Computed values

r²SCAN gives the Al(Ni) defect in RuCoNi2Si8 (space group P4/mmm) (substituted fraction x = 1/4) (remark: doubtful: it includes the strain energy of another functional's geometry) a substitution energy of 2.2 eV.

PBE+D3(BJ) predicts that the S(As) defect (site 1 of 3) in ordered InP0.25As0.75 (space group R3m) (substituted fraction x = 1/12) (remark: doubtful: it includes the strain energy of another functional's geometry) has a substitution energy of -0.5 eV.

MACE-MPA-0 (machine-learned potential) predicts that the Nb(Ta) defect in TaMoS2Se2 (space group P-6m2) (substituted fraction x = 1/4) (remark: doubtful: it includes the strain energy of another functional's geometry) has a substitution energy of -0.1 eV.

PBEsol gives Ge substituting for As (site 2 of 2) in In5P3As2 (space group Cm) (1 in 6) a substitution energy of 1.2 eV.

LDA predicts that the As(Si) defect (site 3 of 4) in Ge2Si (space group P3m1) (substituted fraction x = 1/12) (remark: doubtful: it includes the strain energy of another functional's geometry) has a substitution energy of 0.6 eV.

PET-OMat-S (machine-learned potential) predicts that the Bi(Nb) defect in NbMoS4 (space group Pmma) (substituted fraction x = 1/4) (remark: doubtful: it includes the strain energy of another functional's geometry) has a substitution energy of 5.7 eV.

PBE gives the Zn(Al) defect in ordered Al0.25In0.75As (space group P-43m) (substituted fraction x = 1/4) (remark: doubtful) a substitution energy of 0.9 eV.

PBEsol gives the K(Ba) defect in ordered Ba0.5Sr0.5TiO3 (space group Cm) (substituted fraction x = 1/4) a substitution energy of 4.3 eV.